Bi4SnTe7 (space group P-3m1) by HSE06+SOC -> undoped conductivity over relaxation time (c, 300 K) 0.29 ×10¹⁸ per Ω m s, undoped conductivity over relaxation time (c, 600 K) 0.98 ×10¹⁸ per Ω m s, undoped conductivity over relaxation time (c, 900 K) 1.7 ×10¹⁸ per Ω m s
Cs3AuCl (space group P21/m) by r2SCAN+rVV10 -> energy of formation -1.0 eV/atom
rhombohedral lanthanum aluminate, Ca_La-V_O by HSE06 (remark: a level of Ca_La–v_O may be missing) -> binding energy (positive if they attract) (Ca_La(0) + v_O(+2) → Ca_La–v_O(+2)) 0.20 eV, binding energy (positive if they attract) (Ca_La(-1) + v_O(+2) → Ca_La–v_O(+1)) 0.43 eV, binding energy (positive if they attract) (Ca_La(-1) + v_O(+1) → Ca_La–v_O(0)) 0.15 eV, binding energy (positive if they attract) (Ca_La(-1) + v_O(0) → Ca_La–v_O(-1)) -0.07 eV
Rb5Re2N6 (space group C2/c) by r2SCAN -> energy above hull 37 meV/atom, cohesive energy 4.07 eV/atom, density 4.81 g/cm³, formation energy with spin-orbit coupling -0.399 eV/atom
Co5Si (space group P4/mmm) by r2SCAN+SOC -> magnetic anisotropy constant 0.53 MJ/m³, magnetic anisotropy energy 0.042 meV per magnetic atom, magnetic anisotropy field 0.95 T, magnetic hardness parameter 0.59, bound on the energy product 385 kJ/m³
Ta5Cr (space group C2/m) by r2SCAN+SOC -> orbital moments (spins along b, Cr) -0.040 μB, orbital moments (spins along [−0.27 0 1], Cr) -0.037 μB
Ag2SbO4 (space group P4122) by r2SCAN shifted to the HSE06 gap -> direct absorption at 589 nm 29 per μm
chalcopyrite silver gallium sulfide (space group I-42d), on the r2SCAN structure by G0W0 and the Wannier-Mott model, for the lowest exciton, which may be dark or indirect (remark: with the binding by the Wannier–Mott model) -> computed optical gap 2.54 eV; vs experiment: band gap 2.7 eV